At the r2SCAN+rVV10 level, the reaction AsH2C(CH3)3(g) → AsHC(CH3)3* + H* (dissociative adsorption; AsHC(CH3)3 goes to the Ga atom and H to the Sb atom) at two bonded surface atoms (bare Ga and bare Sb) on clean GaSb(110) surface (1.58 nm² cell) shows a zero-point correction to E_a from the adsorbed state of -0.11 eV, a ZPE contribution to the saddle-point energy relative to the separated reactants of -0.09 eV, a change in the pre-reaction adsorption energy on including ZPE of 0.02 eV and a difference in zero-point energy between the product and the separated reactants (product minus reactants) of -0.03 eV.

According to r²SCAN, an O atom (bonded to 1 Ga and 2 Zn; 3.07 Å from the defect) at an O vacancy with one H 2.8 Å away (charge -1; as H on metal; the missing O was bonded to 4 In; the metals nearest to the vacant site are In at 1.7 Å, In at 2.0 Å, In at 2.2 Å, In at 2.4 Å and Ga at 3.4 Å) in amorphous In-Ga-Zn-O (In:Ga:Zn = 3:2:1) (remark: not checked against measurements; a learned potential made the glass; it may ionize in a larger cell; metals trap two of the electrons, and in HSE06 such forms are almost never as stable as charge +1; without the cell's charged background, about 0.2 eV higher per unit of positive charge; with the core hole its sign may differ) has an initial-state ΔBE(O 1s) vs. the O mean in the defect-free film of -0.36 eV and an O 1s binding energy shift in the initial-state approximation, relative to the same atom without the defect of 0.10 eV.

According to HSE, V_N near the a-Al2O3/a-Si3N4 interface (5.2 Å into the amorphous Si3N4 from interface 2, at a site bonded to 3 Si) (remark: one site in one model; the defect moves or rebonds away from this site; its rebonding leaves an atom further out short of a bond; not converged with the cell's size; this method missed its lab check) has a (+3/-1) charge transition level above the a-Si3N4 VBM of 2.50 eV, a thermodynamic transition level (+3/-1), energy below the conduction band minimum of amorphous Si3N4 of 1.95 eV, a (+3/-1) charge transition level above the a-Al2O3 VBM of 4.62 eV and a thermodynamic transition level (+3/-1), energy below the conduction band minimum of amorphous Al2O3 of 0.82 eV.

At the ωB97M-V//r2SCAN+rVV10 level, the ligand transfer F* + GeCl4 → Cl* + GeFCl3, which hands Cl to a top Al atom (originally bonded to 2 O and 2 F) on a-Al2O3 with 7.2 F/nm² (1.11 nm² cell) (remark: r2SCAN+rVV10 missed its lab check on barriers; a lower path may exist; one patch of a glass that a learned potential made; the surface is metastable, as it has a lower form) shows an intrinsic activation energy (relative to the adsorbed reactant) of 0.90 eV, an energy of the transition state relative to the isolated reactants of 0.27 eV, a reverse activation energy from the adsorbed products of 0.35 eV and an overall activation barrier including product desorption (maximum energy increase from any state to a subsequent one) of 0.94 eV.

According to DD-r2SCAN, a nitrogen–niobium defect pair (N_i–Nb_Hf) in baddeleyite-type hafnium oxide (in its lowest form at each charge) (remark: not checked against measurements) has a (2+/0) charge transition level above the VBM of 2.62 eV, a pressure derivative of the (+2/0) level position above the valence-band maximum of 19 meV/GPa and a pressure coefficient of the depth of the (+2/0) charge transition level below the conduction band edge of -11 meV/GPa.

According to r²SCAN, an O vacancy near the interface of amorphous Al2O3 on ZnO(11-20) (2.3 Å into the amorphous Al2O3 from interface 2, at a site bonded to 3 Al) (remark: one site in one model; shallow levels aren't counted; a nearby site is lower; a lower state of another sort isn't counted; a lower structure may be missing) has a stable defect charge at E_F − E_V = 0, with E_V that of ZnO of 2 e and a stable charge state for the Fermi level at the ZnO conduction band minimum of 1 e.

At the DD-r2SCAN level, a nitrogen–carbon defect pair (N_i–C_Si) in silicon-I (net spin 1 μB at charge 0 and 0 μB at charge -1) (remark: such values missed their lab check) shows a vertical photoionization energy for electron emission from charge state -1 of 0.34 eV, a vertical emission energy for radiative hole capture at charge state -1 of 0.81 eV and a Franck-Condon photoionization energy for hole release from charge 0 of 1.13 eV.

According to r2SCAN on r2SCAN+rVV10 geometries, the adsorbed product of the step OH* + N2H4 → NHNH2* + H2O on hydroxylated cubic bixbyite In2O3(111) (3.4 bridging OH/nm²) (coverage 0.56 per nm²) (remark: the product may have lower forms) has an adsorption-induced vacuum level shift ΔE_vac (relative to the surface without adsorbate) of -0.29 eV.

At the r2SCAN ΔSCF on HSE06 geometries level, an O atom (bonded to 3 Si at 1.75 to 1.85 Å; 0.1 Å from the defect's centre; 0.3 Å into the amorphous Si4O5N2 from the interface) at an N vacancy (charge +1; 0.4 Å into the amorphous Si4O5N2 from the interface) in a stack of (001)Si/Si4O5N2 structure (remark: atoms' shifts narrowly missed their lab check; one small model of the interface; atoms move off their sites) shows an O 1s binding energy shift relative to the average inside the defect-free amorphous Si4O5N2 of 1.27 eV.

According to r2SCAN+rVV10, a slab model of the monoclinic ZrO2 (-111) surface (P21/c, free-standing, 6 cation layers) (2×1 cell, bare, doped with 2 Y for Zr and 1 O vacancy per 89 Å² cell, dopants in the outermost cation layer) (remark: not checked against measurements; the k-mesh can miss a band edge) has a dopant-side surface ionization potential of 6.37 eV, an ionisation energy of the far face of 6.85 eV, a depth of the conduction band minimum below the vacuum level of the face near the dopants of 2.48 eV, an electron affinity E_ea of the film face away from the dopants of 2.96 eV and a theoretical band gap (counting any surface states) of 3.89 eV.

At the RPBE//r2SCAN+rVV10 level, the etch step (*Ge)2(*GeBr)GeBr + Br(g) → Ge-Br-Ge, with the radical bridging the two atoms whose bond has parted (Br• breaking the Ge-Ge dimer bond) on Ge(100)-(2×1) passivated with one Br per dimer atom (two per dimer) (1.28 nm² cell) (remark: not checked against measurements; its electronic state is in doubt; without the halogen atom's spin-orbit coupling) shows an E_ads before reaction (negative = bound) of 0.28 eV.

At the LAK on r2SCAN geometries level, an O atom (bonded to 2 In and 1 Zn; 3.98 Å from the defect) at an O vacancy with one H 3.1 Å away (charge -1; as H on metal; the missing O was bonded to 3 In; the metals nearest to the vacant site are In at 1.5 Å, In at 2.1 Å, In at 2.4 Å, Zn at 2.4 Å and In at 3.6 Å) in a-InZnO (In:Zn = 2:1) (remark: such values missed their lab check; a learned potential made the glass; it may ionize in a larger cell; metals trap two of the electrons, and in HSE06 such forms are almost never as stable as charge +1; includes a lasting rearrangement of the glass) shows a ¹⁷O quadrupole coupling C_Q (eQV_zz/h) of -3.55 MHz.

At the LAK on r2SCAN geometries level, an O atom (bonded to 1 In, 1 Ga and 1 Zn; 3.15 Å from the defect) at an O vacancy (charge 0; the missing O was bonded to 2 In, 1 Ga and 1 Zn; nearest metals In at 1.8 Å, Zn at 1.9 Å, In at 2.3 Å, Zn at 3.2 Å and Ga at 3.2 Å) in amorphous In-Ga-Zn oxide (In:Ga:Zn = 1:3:2) (remark: such values missed their lab check; a learned potential made the glass; includes a lasting rearrangement of the glass) shows a ¹⁷O quadrupole coupling C_Q (eQV_zz/h) of 3.66 MHz.

According to r²SCAN, a hydrogen–vacancy defect pair (H_i–Vac_Sr) in tetragonal strontium titanate (charge -1, Cs symmetry, local vibrational mode: the 2nd highest of 2, a bend or wag of H across its bond to O) (remark: the perfect host has unstable modes in r2SCAN) has an ω_harm of 890 1/cm and a harmonic LVM frequency with one ¹⁶O located 0.97 Å from the defect H replaced by ¹⁸O of 886 1/cm.

According to r2SCAN+rVV10, monoclinic ZrO2, space group P21/c, doped with neodymium (6.25% of cation sites) and containing 1.56% compensating oxygen vacancies (clamped to the polar phase's (001) plane at 0% biaxial strain, in its own lowest orientation, one quasi-random Zr30Nd2O63 cell) (remark: not checked against measurements; 4f levels left out) has a theoretical band gap (counting any defect levels) of 3.94 eV.

At the HSE06 ΔSCF on r2SCAN+rVV10 geometries level, an N atom (in a molecule with no bond to the surface; bonded to H, N and C; donating an H bond to O) of intact adsorbed benzotriazole on α-cristobalite SiO2(101) surface with 2.4 OSi(CH3)3 and 2.4 OH groups per nm² (coverage 0.61 per nm²) (remark: not checked against measurements; one of several forms of this termination) shows a core-level N 1s binding-energy shift (relative to N bonded to H, C and N in gaseous benzotriazole) of -0.91 eV.

At the RPBE//rev-vdW-DF2 level, CH3CHO(ads) → CH3CO(ads) + H(ads) on RuAl(110) with mixed Al/Ru termination (remark: not checked against measurements) shows a reaction energy at infinite separation of the adsorbed species of -0.59 eV.

According to DD-r2SCAN, As on Si's site next to Cl on C's site in 4H-SiC (P63mc) (on the hexagonal site of C and the hexagonal site of Si, net spin 0 μB at charge 0 and 1 μB at charge -1) (remark: depends on the cell's size) has a ΔQ (0/-1) of 1.47 amu^½ Å and a largest atom displacement on changing charge state, 0/-1 of 0.25 Å.

At the HSE level, an O atom (bonded to 2 Zr at 2.11 to 2.24 Å and 2 Hf at 2.15 to 2.17 Å; 2.5 Å from the defect's centre; 5.2 Å into the orthorhombic Hf0.5Zr0.5O2 from the interface) at an O vacancy (charge -2; 4.5 Å into the orthorhombic Hf0.5Zr0.5O2 from the interface) in a stack of o-Hf0.5Zr0.5O2(100)/a-SiO2 heterostructure (remark: one small model of the interface; the alloy is an ordered stand-in) shows a ground-state O partial charge from intrinsic atomic orbitals of -0.77 e.

At the HSE06 (relaxed in HSE06) level, O interstitial in amorphous In-Ga-Zn-O (In:Ga:Zn = 10:1:1) (at a site where it rests at charge 0 as a peroxide ion, with O bonded to In at 2.17 Å, In at 2.21 Å, and O bonded to In at 2.16 Å, In at 2.24 Å) (remark: a learned potential made the glass; not checked against measurements, and a related check on crystals missed; the RPA puts such levels lower in energy; one site in one model; includes a lasting rearrangement of the glass) shows a (0/2−) charge transition level below the CBM of 0.26 eV.

According to HSE, a silver interstitial in ordered Ga0.875Al0.125As (F-43m, #216) (an ordered alloy) has a shortest Ag–Al bond length, q = +1 of 2.60 Å.

According to DFT-LDA, Al-P co-doped m-HfO2 (P21/c), 9.38 cat% Al and 9.38 cat% P (stress-free, one quasi-random Hf26Al3P3O64 cell) (remark: not checked against measurements) has a mean electronic dielectric constant of 4.63.

According to LAK + Landauer transport, Ag guest atoms at the symmetric (11-24)[1-100] tilt boundary of hcp Ru (substituting for Ru, 1.55 solute atoms per nm²) (remark: the same calculation in r2SCAN missed its lab check on pure metals' clean boundaries; may not be converged) has a ΔRA relative to the clean boundary of -0.060 fΩ m², a specific resistance (resistance × area) of 0.689 fΩ m², a mean reflection coefficient for electrons of 54.9 % and a G/A (Landauer) of 0.7970 ×10¹⁵ S/m².

According to r²SCAN, a nitrogen–germanium defect pair (N_O–Ge_Zr) in monoclinic zirconia (charge +1, at a 3-fold site of O, C1 symmetry, local vibrational mode: the only one, mainly a stretch of O-N) (remark: its lab check passed, but had no case like this) has a harmonic ¹⁴N → ¹⁵N isotope shift for the defect N atom of -14.8 1/cm and a change in harmonic vibrational frequency on ¹⁸O labelling of one ¹⁶O lying 1.49 Å from the N of the defect of -20.2 1/cm.

At the r²SCAN level, an O atom (bonded to 1 Ga and 3 Zn; 3.60 Å from the defect) at interstitial H (charge -1; as H on metal; nearest metals Zn at 1.6 Å, Zn at 1.6 Å, Ga at 3.0 Å, Zn at 3.5 Å and Zn at 3.6 Å) in a-GaZnO (Ga:Zn = 1:2) (remark: not checked against measurements; a learned potential made the glass; usually not the lowest form at this charge; includes a lasting rearrangement of the glass; without the cell's charged background, about 0.2 eV higher per unit of positive charge; with the core hole its sign may differ) shows an initial-state ΔBE(O 1s) vs. the O mean in the defect-free film of 0.02 eV and an O 1s binding energy shift in the initial-state approximation, relative to the same atom without the defect of 0.23 eV.

According to rev-vdW-DF2, the reaction Ni(dmap)2* → Ni(CH3N(CH3)CH2C(CH3)O)(dmap)* + H* on Al-terminated Ni2Al3(10-11) (dmap: 1-dimethylamino-2-propoxide) has a r(C···H) of the scissile bond in the transition structure of 2.22 Å, an absolute value of the transition-state imaginary frequency, frozen slab of 198 1/cm, a net atomic Bader charges summed over the adsorbate in the transition state of -3.72 e and a ZPE difference between transition state and initial state of -0.23 eV.

According to detailed balance with unit sticking on RPBE//rev-vdW-DF2, HF adsorbed on Al/Cu-terminated η2-CuAl(001) (axes b < c < a) (remark: the same calculation in rev-vdW-DF2 missed its lab check on binding energies) has a common logarithm of the desorption rate coefficient k_des in s⁻¹ at 200 °C of 13.4, a common logarithm of the desorption rate coefficient k_des in s⁻¹ at 300 °C of 13.6 and a common logarithm of the desorption rate coefficient k_des in s⁻¹ at 400 °C of 13.8.

At the PBEsol ΔSCF on HSE06 geometries level, an N atom (bonded to 3 Si at 1.75 to 1.86 Å; 3.3 Å from the defect's centre; 2.8 Å into the amorphous Si3N4 from the interface at the N face (000-1) of GaN) at interstitial H (charge +1; 0.2 Å into the amorphous Si3N4 from the interface at the N face (000-1) of GaN) in a stack of Si3N4 on the polar faces of GaN (remark: atoms' shifts narrowly missed their lab check; one small model of the interface; includes this model's interface dipole) shows a N 1s CLS vs. the mean BE in the defect-free GaN interior of 0.84 eV, a N 1s initial-state shift with respect to the average binding energy in the interior of the GaN without the defect of 0.25 eV and a final-state contribution to the N 1s binding-energy shift relative to the mean line inside defect-free GaN of 0.59 eV.

At the r²SCAN level, a boron–boron defect pair (B_Be–B_Be) in wurtzite beryllium oxide (P63mc, #186) (charge 0, C1 symmetry, local vibrational mode: the 2nd highest of 2, shared by the defect's B and B) (remark: its lab check passed, but had no case like this; may lie within the host's longitudinal optical band) shows a harmonic isotope shift for ¹¹B → ¹⁰B at both B atoms of the defect of 33.1 1/cm.

At the ωB97M-V/SMD//B3LYP-D4 with 12 explicit outer waters plus a DLPNO-CCSD(T) correction found without them level, [Sb(H2PO4)(OH)2(H2O)2](aq) + H3PO4 ⇌ [Sb(H2PO4)2(OH)(H2O)](aq) + 2 H2O (ligand, in any protonation state: phosphate) (remark: not checked against measurements, and ωB97M-V/SMD's mean absolute error on binding constants is 2.5 log units) shows a decimal logarithm of the equilibrium constant K at 25 °C of 3.0.

According to BEEF-vdW on rev-vdW-DF2 geometries, an ordered monolayer of the phosphonic acid C6H7O3P (R-PO(OH)2 → RPO3* + H2, R = phenyl) on bare Ni(111) (remark: not checked against measurements; a small difference, which magnifies errors) has a differential reaction energy per molecule from 3.21 to 3.85 molecules/nm² (negative = favorable) of -1.2 eV and a differential reaction energy per molecule from 3.85 to 4.81 molecules/nm² (negative = favorable) of 0.4 eV.

At the B3LYP-D4/C-PCM level, the second intermediate in the aqueous cleavage of the Si-O bond of Si(OSiH3)3-OSiH3 (a cluster model of SiO2) by HF with HCl (3 further explicit waters, etchant at 1 mol/L, its parts already together, associative path; at this point: adduct) shows a Si–O(leaving group) distance of 2.016 Å, a Si–F distance to the incoming group of 1.690 Å and a bond angle between the newly attached and departing groups of 177 °.